Computed values

Task: estimate the RPBE//rev-vdW-DF2 result for SiH3N(CH3)2 adsorbed on Mo(110) (remark: the same calculation in rev-vdW-DF2 missed its lab check on binding energies; some starts fell apart, so it may be short-lived).
Answer: harmonic Gibbs free energy of adsorption at 10 Pa and 200 °C -0.33 eV, harmonic Gibbs free energy of adsorption at 10 Pa and 300 °C -0.03 eV and harmonic Gibbs free energy of adsorption at 10 Pa and 400 °C 0.27 eV

Task: estimate the r2SCAN+rVV10//rev-vdW-DF2 result for SiH(CH3)3 on Ru(0001) (remark: the same calculation in rev-vdW-DF2 missed its lab check on binding energies).
Answer: harmonic Gibbs free energy of adsorption at 10 Pa and 200 °C 0.53 eV, harmonic Gibbs free energy of adsorption at 10 Pa and 300 °C 0.75 eV and harmonic Gibbs free energy of adsorption at 10 Pa and 400 °C 0.97 eV